At the PET-MAD-S 1.6 (machine-learned potential) level, tetragonal GeSc2Te4 in #119 (remark: without LO-TO splitting) shows a highest phonon wavenumber at q = 0 (without LO–TO splitting) of 219 cm^-1. At the PBE level, SnSi2Ge3 in P3m1 shows a B_0 of 60 GPa.